DFT results

formula; system; method; Fermi-referenced Ir 4f7/2 XPS binding energy calibrated to a single measured peak [eV]; ΔE_B(Ir 4f7/2) relative to the substrate line [eV]
Ir(111), with a quarter layer of O in fcc hollows (2×2); "surface Ir atom (bonded to 9 Ir, and to O of the adsorbate; 1.2 Å below the adsorbate-free surface's top heavy atom) beside intact adsorbed O2, coverage 0.98 per nm²"; RPBE ΔSCF on r2SCAN+rVV10 geometries; 60.60; -0.21